Simulation summary

- diamond cubic silicon, complex formed by a substitutional carbon atom and a substitutional zinc atom, charge 0, spin 1, about C3v symmetry, nucleus: Si with 4 Si at 2.35 to 2.37 Å, 2.35 Å from the atom with the most spin, mean of 6 alike: HSE06 (remark: the isotropic part lacks core polarization) ²⁹Si HFC Axx (principal value of smallest magnitude) -1.13 MHz, ²⁹Si hyperfine parameter A2 (principal values ordered by magnitude) -1.62 MHz, largest-magnitude principal value of the ²⁹Si hyperfine tensor -9.20 MHz
- 4H-silicon carbide [P63mc], complex formed by a phosphorus-on-carbon substitution and a vacancy on the carbon sublattice, 4H polytype, charge 0, spin 1/2, on the hexagonal site of C and the quasi-cubic site of C, about Cs symmetry, nucleus: Si with 3 C at 1.90 to 1.92 Å, with the most spin, mean of 2 alike: HSE06 (remark: this charge is never the stable one; the isotropic part lacks core polarization) ²⁹Si HFC Axx (principal value of smallest magnitude) -238 MHz, ²⁹Si hyperfine parameter A2 (principal values ordered by magnitude) -243 MHz, largest-magnitude principal value of the ²⁹Si hyperfine tensor -326 MHz